Computed values

The (100) face of CaNiPN [P4/nmm] (5.4 Å slab) was studied in LDA, where its work function φ equals 3.45 eV.
Within HISS+SOC, the (001) surface of WPd4 [I4/m] (3.8 Å film) is found to have a theoretical Eg of 0.00 eV.
Within PBEsol+D3(BJ), a 2D sheet of GaSBr [Pmn2₁] (2-layer stack) is found to have an electron affinity of 4.36 eV.
Within PBEsol, the (112̄0) face of La₃Pd₂Ag [R3̄c] (7.7 Å slab) is found to have a theoretical Eg of 0.00 eV.
Within r²SCAN, a (001) thin film of Ba₄InO (~9 Å thick, indexed on the ordered crystal's axes, outermost Ba replaced by Sr) is found to have a work function φ of 2.28 eV.
Within PBEsol, SrYAuSe₂S [Pm] is found to have a theoretical Eg of 0.42 eV.
Within PET-MAD-S 1.6 (machine-learned potential), FrPbSb [C2/m] is found to have an incompressibility of 13 GPa.
Within MS-PBEl, YScPd₂ [P4/mmm] (remark: doubtful: it includes the strain energy of another functional's geometry) is found to have a heat of formation of -0.92 eV per atom.
The Ge_In defect in Rh₃In [I4/mmm] (site fraction 1/8) was studied in r²SCAN, where its lattice parameter along the a axis equals 3.955 Å, its unit-cell edge length c equals 7.626 Å, its ⟨dNN⟩ (dopant site, 12-fold coordination) equals 2.707 Å and its volumetric strain based on volume per atom equals -0.991 %.
Zn substituting for Al in LiHfPtAl [F-43m] (1 in 8) was studied in DD-RSH-CAM, where its theoretical maximum bandgap in the neighbourhood of the Fermi energy equals 1.343 eV, its theoretical energy gap between occupied and unoccupied states equals 0.000 eV and its maximum spin magnetic moment on a single atom equals 0.091 Bohr magnetons.
Within r²SCAN, the Ga_B defect (6-fold site) in Ru₂B₃ [P6₃/mmc] (site fraction 1/24) is found to have a DOS within ~0.4 eV of EF of 0.225 states/eV per atom.
I substituting for S in In5Te2Se2S [R3m] (1 in 4) was studied in LDA, where its DOS within ~0.4 eV of EF equals 0.379 states/eV per atom.